Computed values

## Cd3Zn2STe4 (Cm)
PBEsol results
volume per atom: 29 A^3/atom

## Ru₂PtNi (Cmmm), biaxial ε∥ = +2.4%, (100) plane
LAK results
volume per atom: 14 A^3/atom